DFT results

Within r²SCAN+rVV10, an H-type MoS$_{2}$/WS$_{2}$ heterobilayer with AbA/CbC stacking (bottom/top) (notation starts at the bottom, capitals mark anions, common in-plane lattice imposed, charge added by symmetric dual gating, carriers thermalized at 300 K, structure kept fixed) (remark: not checked against measurements; rough if the carriers fill a light pocket) is found to have a Fermi level position with respect to the VBM for 3×10¹³ holes/cm² of -65 meV, a Fermi level position with respect to the VBM for 1×10¹³ holes/cm² of -7 meV, a Fermi level position with respect to the VBM for 0.3×10¹³ holes/cm² of 33 meV, a Fermi level relative to the conduction band minimum at an electron density of 0.3×10¹³ cm⁻² of -26 meV, a Fermi level relative to the conduction band minimum at an electron density of 1×10¹³ cm⁻² of 15 meV and a Fermi level relative to the conduction band minimum at an electron density of 3×10¹³ cm⁻² of 62 meV.